Calculated properties

Task: estimate the r2SCAN and HSE06 result for Gd2HfO5 (Pnma, No. 62).
Answer: frequency of the highest polar LO mode 772 cm-1